With r2SCAN+rVV10, we obtain for the etch step (*P)2(*PH)GaBr → the surface without it + GaBr(g) (GaBr leaving; once the site has reacted with 1 HBr) on pristine GaP(110) surface (1.25 nm² supercell) (remark: a structure isn't fully relaxed; it's only for a move to another site; its electronic state is in doubt; the saddle may be that of another motion) a q_Bader(Ga, reacting atom) at the TS of 0.79 e.
Calculations on the ligand transfer O* + NbCl5 → O-NbCl4* + Cl*, which hands Cl to a top Ga atom (originally bonded to 3 O) on bare (010) face of beta-phase Ga2O3 (1.37 nm² supercell) with r2SCAN+rVV10 (remark: the surface is metastable, as it has a lower form) yield a q_Bader(Ga, reacting atom) at the TS of 1.89 e, a q_Bader(O, reacting atom) at the TS of -1.18 e, a q_Bader(Nb, reacting atom) at the TS of 2.52 e and a q_Bader(Cl, reacting atom) at the TS of -0.56 e.
With r2SCAN+rVV10, we obtain for the reaction H2O(g) + CH3* → OH* + CH4(g) (exchange with a surface group; the molecule's H atom bonds to the surface group's C atom, and the rest of the molecule stays on the surface) at a surface Ga atom on H-precovered GaN(0001), reaction site excepted (0.75 ML H coverage, H on an adjacent Ga, 1.05 nm² surface cell) a Bader charge of reacting Ga (TS) of 1.64 e, a Bader charge of reacting C (TS) of -0.50 e, a Bader charge of reacting O (TS) of -1.21 e and a Bader charge of reacting H (TS) of 0.44 e.
Calculations on the etch step *GaCl + HCl(g) → *GaCl-Cl + H (on 1 As), where Cl is shared with Ga (HCl splitting its H-Cl bond; once the site has reacted with 1 HCl) on clean GaAs(110) (cell area 1.35 nm²) with r2SCAN+rVV10 (remark: the molecule first splits at other atoms; the saddle covers only a later part of the step; charges from the smooth valence density) yield a QTAIM charge of the reacting Ga atom in the transition state of 1.10 e, a QTAIM charge of the reacting As atom in the transition state of -0.23 e, a QTAIM charge of the reacting Cl atom in the transition state of -0.65 e and a QTAIM charge of the reacting H atom in the transition state of -0.18 e.